Calculated properties

r²SCAN+rVV10 run on sodium hexachlorohafnate (space group C2/m, No. 12) finished: magnetic moment = 0.00 μ_B/atom
r²SCAN+rVV10 run on LuAuSi (space group P6̄m2, No. 187) finished: magnetic moment = 0.00 μ_B/atom
r2SCAN meta-GGA run on NdAl₃C₃ (space group P6₃/mmc, No. 194) (remark: 4f moments left out) finished: magnetic moment = 0.00 μ_B/atom
r2SCAN meta-GGA run on PrIrGe₂ (space group Immm, No. 71) (remark: 4f moments left out) finished: magnetic moment = 0.00 μ_B/atom
r2SCAN meta-GGA run on Ce₃Pa₁₇ (space group P4/mmm, No. 123) finished: magnetic moment = 0.00 μ_B/atom
r²SCAN+rVV10 run on Na2SnTeO6 (space group P6322) finished: magnetic moment = 0.00 μ_B/atom
r2SCAN meta-GGA run on ThCu₂P₂ (space group P4/nmm, No. 129) finished: magnetic moment = 0.00 μ_B/atom
r²SCAN+rVV10 run on LuIrBi (space group F4̄3m, No. 216) finished: magnetic moment = 0.00 μ_B/atom
r2SCAN meta-GGA run on NaCuSe (space group P4/nmm, No. 129) finished: magnetic moment = 0.00 μ_B/atom
r²SCAN+rVV10 run on Li₂PbCl₆ (space group P312, No. 149) finished: magnetic moment = 0.00 μ_B/atom
r2SCAN meta-GGA run on Pr₄H (space group Pm3̄m, No. 221) (remark: 4f moments left out) finished: magnetic moment = 0.00 μ_B/atom
r2SCAN meta-GGA run on LaZrSi (space group P4/nmm, No. 129) finished: magnetic moment = 0.10 μ_B/atom
r²SCAN+rVV10 run on KPt₃Si (space group Pm3̄m, No. 221) finished: magnetic moment = 0.00 μ_B/atom
r2SCAN meta-GGA run on Li₄NCl (space group R3̄m, No. 166) finished: magnetic moment = 0.00 μ_B/atom
r²SCAN+rVV10 run on CsPd4Al2Te2 (space group I4/mmm) finished: magnetic moment = 0.00 μ_B/atom
DFT (PBE) run on BaSrIr₄ (space group F4̄3m, No. 216) finished: magnetic moment = 0.00 μ_B/atom
r²SCAN+rVV10 run on scheelite-type yttrium orthovanadate (space group I4₁/a, No. 88) finished: magnetic moment = 0.00 μ_B/atom
r2SCAN meta-GGA run on BaPaOs2 (space group Fm-3m) finished: magnetic moment = 0.00 μ_B/atom
HSE06+D3 run on Cu₄TeI₂ (space group P3̄m1, No. 164) finished: magnetic moment = 0.00 μ_B/atom
r2SCAN meta-GGA run on CaLa₃AlSi₅ (space group Amm2, No. 38) finished: magnetic moment = 0.05 μ_B/atom
DFT (PBE) run on Ba₂La₄Rh₁₁ (space group P3̄m1, No. 164) finished: magnetic moment = 0.00 μ_B/atom
r²SCAN+rVV10 run on 2H-CuInO2 (space group P63/mmc) finished: magnetic moment = 0.00 μ_B/atom
DFT (PBE) run on VMo (space group P4/nmm, No. 129) finished: magnetic moment = 0.00 μ_B/atom
r²SCAN+rVV10 run on BaIn₂SiTe₆ (space group I422, No. 97) finished: magnetic moment = 0.00 μ_B/atom